DFT results

gallium sesquisulfide (No. 167) (in the In2S3 lattice) was studied in GGA-PBEsol (remark: doubtful), where its average DOS within approximately ±0.2 eV of the Fermi level equals 0.026 states/eV per atom.
Within GGA-PBE, HfNbCN (P3m1) is found to have a formation energy of -1.07 eV/atom.